[r2SCAN shifted to the HSE06 gap with spin–orbit coupling] Na6AtBr5 in C2/m: refractive index at long wavelengths = 1.75, electronic permittivity = 3.07, refractive index at 589 nm = 1.79, birefringence at long wavelengths = 0.000, birefringence at 589 nm = 0.000, Abbe number = 28